## monoclinic ZrFe4Al8 [C2/m]
HISS results
density of electronic states g(E) within roughly 0.4 eV on either side of the Fermi level: 0.294 states/eV per atom
spin polarization near EF: -22.46 %
largest local magnetic moment (spin contribution): 2.600 μ_B

## Sr3ZnN [Pm-3m]
r2SCAN results
density of electronic states g(E) within roughly 0.4 eV on either side of the Fermi level: 0.707 states/eV per atom